HSE gives Bi substituting for Te in AgCuAl2Te4 (I-4) (1 in 16) a substitution energy of 2.02 eV.
TM predicts that a hafnium atom occupying a strontium lattice site in cubic perovskite SrSiO3 (substitution level 1/8) (remark: doubtful) has a net spin moment of the cell of 0.222 μB and a largest spin moment on one atom of 0.023 μB.